First-principles data

[DFT-r2SCAN] KDyS2 [R-3m]: lattice thermal conductivity along the a axis at 300 K from the Boltzmann transport equation with r2SCAN = 5.66 W/mK, lattice thermal conductivity along the b axis at 300 K (BTE, r2SCAN) = 5.66 W/mK, lattice thermal conductivity κL in the c direction at 300 K from the phonon BTE with the r2SCAN functional = 2.58 W/mK, phonon mean free path at 50% cumulative lattice thermal conductivity at 300 K (BTE, r2SCAN) = 24.6 nm, mean κ_lat at 300 K with no phonon–isotope scattering (r2SCAN phonon BTE) = 4.67 W/mK, 4ph scattering rate Γ_4ph normalised by the total rate for heat-carrying modes at 300 K (BTE with r2SCAN force constants) = 7.5 %